DFT results

Q: What does GGA-PBEsol give for NiSi₄Ti₂W (space group Pm, #6)?
A: The formation energy per atom is -0.48 eV/atom.

Task: estimate the GGA-PBEsol result for BCIn₂W₂ (space group Amm2, #38).
Answer: formation energy per atom 0.34 eV/atom

Q: What does PET-OMAD-S (machine-learned potential) give for Au4InSb (space group R3)?
A: The formation energy per atom is -0.04 eV/atom.

Task: estimate the GGA-PBEsol result for AuHf₂ (space group I4/mmm, #139).
Answer: formation energy per atom -0.46 eV/atom

Q: What does GGA-PBEsol give for CdGeO₆PbZn (space group R3, #146)?
A: The formation energy per atom is -1.31 eV/atom.

Q: What does PET-OMat-S (machine-learned potential) give for CSi5 (space group I-4m2)?
A: The formation energy per atom is 0.21 eV/atom.

Q: What does PET-OMAD-S (machine-learned potential) give for As₂Ga₄PSb (space group I-42m, #121)?
A: The formation energy per atom is -0.27 eV/atom.

Task: estimate the GGA-PBEsol result for NiPdSi₄Ti₂ (space group Pm, #6).
Answer: formation energy per atom -0.51 eV/atom